DFT results

r2SCAN predicts that In₂Ga₃Al₃N₈ (Pm, #6) (Pm order with 43% unlike pairs) has a total energy with respect to the Pm configuration with 60% unlike-atom pairs of 4.012 meV per atom.